{"formula": "amorphous In-Ga-Zn-O (In:Ga:Zn = 1:3:6)", "case": "O atom (bonded to 2 In and 2 Zn; 2.69 Å from the defect) at an O vacancy holding one H (charge +1; as H on metal; the missing O was bonded to 3 In and 1 Zn; nearest metals In at 2.2 Å, In at 2.5 Å, Zn at 2.5 Å, In at 2.5 Å and In at 3.0 Å)", "xc": "r²SCAN", "remark": "such values missed their lab check; a learned potential made the glass", "oxygen-17 quadrupolar coupling C_Q [MHz]": -1.69, "quadrupolar asymmetry parameter η_Q": 0.38}
{"formula": "rutile SnO2(110) bearing terminal and bridging OH at 4.7 and 4.7 nm⁻² respectively", "case": "C atom (in C2H3O2; bonded to 3 H and C) of the adsorbed product of the step OH* + AcOH → OAc* + H2O, surface concentration Γ = 0.78 nm⁻²", "xc": "r2SCAN ΔSCF on r2SCAN+rVV10 geometries", "remark": "its lab check passed, but had no case like this; the product may have lower forms", "BE(C 1s) relative to E_vac of the surface prior to adsorption (single-line experimental calibration) [eV]": 290.26}